With MACE-MPA-0 (machine-learned potential), we obtain for WCu3Ni4 (I4/mmm) a bulk modulus of 173 GPa.

Calculations on Cs2SnCl2At2 (I4/mmm) with DFT-PBEsol yield a mean electron mass of 0.25 m_e.

Calculations on Ti3Si5Ge (C2) (-0.75% uniaxial strain along [100]) with DFT-r2SCAN yield a longest distance from Si to its first shell of neighbours of 2.806 Å and a mean transverse strain of 0.092 %.

With HSE06+D3, we obtain for H5NCl2 (Imm2) a mean electron mass of 0.46 m_e.

With DFT-PBEsol, we obtain for PbGe7SeTe7 (Cm) (-1.5% uniaxial strain along [100]) (remark: doubtful: the gap is so narrow that the bands may be inverted) a hole mass (harmonic mean over directions) of 0.127 m_e.

With DFT-r2SCAN, we obtain for ordered ScSb0.5As0.5 (R-3m) an energy of formation of -1.35 eV/atom.

With MACE-MPA-0 (machine-learned potential), we obtain for Al4B3P3As4 (R3m) (under uniaxial strain of +0.75% in the [0001] direction) a volume of 18.5 Å³/atom.

Calculations on AuZnAs (P4/nmm) with SCAN+rVV10 (remark: doubtful) yield a density of states within about 0.4 eV of the Fermi level of 0.392 states/eV per atom.